Y$_{3}$RhSe$_{2}$ (Immm) / DFT-r2SCAN / mean Bader charge (Y): 1.73 e / mean Bader charge (Rh): -2.22 e / mean Bader charge (Se): -1.49 e
Ba$_{2}$CrSnO$_{6}$ (I4/mmm) / r2SCAN+U / mean Bader charge (Ba): 1.58 e / mean Bader charge (Cr): 2.10 e / mean Bader charge (Sn): 2.55 e / mean Bader charge (O): -1.30 e
Ta$_{5}$Nb$_{4}$Rh$_{2}$ (C2/m) / DFT-r2SCAN / mean Bader charge (Ta): 0.23 e / mean Bader charge (Nb): 0.38 e / mean Bader charge (Rh): -1.33 e
Sr$_{2}$CrCl$_{6}$ (P2$_{1}$/c) / r2SCAN+U+rVV10 / mean Bader charge (Sr): 1.65 e / mean Bader charge (Cr): 1.37 e / mean Bader charge (Cl): -0.78 e
CaCo4In6 (I-42m) / DFT-r2SCAN / mean Bader charge (Ca): 1.35 e / mean Bader charge (Co): -0.39 e / mean Bader charge (In): 0.03 e
La$_{12}$Co$_{5}$Ge (Immm) / DFT-r2SCAN / mean Bader charge (La): 0.76 e / mean Bader charge (Co): -1.45 e / mean Bader charge (Ge): -1.88 e
Ti$_{3}$Cu$_{4}$Si$_{6}$ (I4/mmm) / DFT-r2SCAN / mean Bader charge (Ti): 1.33 e / mean Bader charge (Cu): -0.27 e / mean Bader charge (Si): -0.49 e
Y$_{4}$Ta$_{2}$Sn$_{3}$C$_{3}$ (C2/c) / DFT-r2SCAN / mean Bader charge (Y): 1.65 e / mean Bader charge (Ta): 1.40 e / mean Bader charge (Sn): -1.02 e / mean Bader charge (C): -2.11 e
CaAuIn$_{4}$ (Cmcm) / DFT-r2SCAN / mean Bader charge (Ca): 1.39 e / mean Bader charge (Au): -1.29 e / mean Bader charge (In): -0.02 e
Sc$_{6}$AuIn$_{3}$ (P2$_{1}$/m) / DFT-r2SCAN / mean Bader charge (Sc): 1.31 e / mean Bader charge (Au): -2.70 e / mean Bader charge (In): -1.72 e
Ru(HF2)F3 (C2/c) / r2SCAN+rVV10 / mean Bader charge (Ru): 2.20 e / mean Bader charge (H): 0.74 e / mean Bader charge (F): -0.59 e
Ba$_{7}$Pd$_{4}$Au (Cm) / DFT-r2SCAN / mean Bader charge (Ba): 1.09 e / mean Bader charge (Pd): -1.56 e / mean Bader charge (Au): -1.40 e
CsK(BF4)2 (R-3m) / DFT-r2SCAN / mean Bader charge (Cs): 0.96 e / mean Bader charge (K): 0.92 e / mean Bader charge (B): 2.52 e / mean Bader charge (F): -0.86 e
CuCoIrO$_{6}$ (P$\bar{1}$) / r2SCAN+U / mean Bader charge (Cu): 1.33 e / mean Bader charge (Co): 1.57 e / mean Bader charge (Ir): 2.33 e / mean Bader charge (O): -0.87 e
PdPtTeO$_{6}$ (P$\bar{3}$1c) / DFT-r2SCAN / mean Bader charge (Pd): 1.23 e / mean Bader charge (Pt): 1.66 e / mean Bader charge (Te): 3.31 e / mean Bader charge (O): -1.03 e
B2 ScRh / DFT-r2SCAN / mean Bader charge (Sc): 1.57 e / mean Bader charge (Rh): -1.57 e
CaMg$_{3}$Pt$_{2}$ (C2/m) / DFT-r2SCAN / mean Bader charge (Ca): 1.43 e / mean Bader charge (Mg): 1.48 e / mean Bader charge (Pt): -2.94 e
Pu(SO$_{4}$)$_{2}$ (R3) / r2SCAN+U / mean Bader charge (Pu): 2.69 e / mean Bader charge (S): 4.07 e / mean Bader charge (O): -1.35 e
ScInVCl$_{6}$ (P$\bar{3}$1c) / r2SCAN+U+rVV10 / mean Bader charge (Sc): 2.01 e / mean Bader charge (In): 0.86 e / mean Bader charge (V): 1.45 e / mean Bader charge (Cl): -0.72 e
CaAg6Sn6 (Immm) / DFT-r2SCAN / mean Bader charge (Ca): 1.38 e / mean Bader charge (Ag): -0.20 e / mean Bader charge (Sn): -0.03 e
Bi$_{2}$FeF$_{11}$ (Ibam) / r2SCAN+U / mean Bader charge (Bi): 2.64 e / mean Bader charge (Fe): 2.17 e / mean Bader charge (F): -0.68 e
TlYPuCl$_{6}$ (P$\bar{3}$1c) / r2SCAN+U / mean Bader charge (Tl): 0.80 e / mean Bader charge (Y): 2.16 e / mean Bader charge (Pu): 1.63 e / mean Bader charge (Cl): -0.76 e
Cs$_{3}$Mg$_{2}$Cl$_{7}$ (I4/mmm) / r2SCAN+rVV10 / mean Bader charge (Cs): 0.86 e / mean Bader charge (Mg): 1.75 e / mean Bader charge (Cl): -0.87 e
KNaS$_{2}$O$_{7}$ (P$\bar{1}$) / DFT-r2SCAN / mean Bader charge (K): 0.91 e / mean Bader charge (Na): 0.91 e / mean Bader charge (S): 3.99 e / mean Bader charge (O): -1.40 e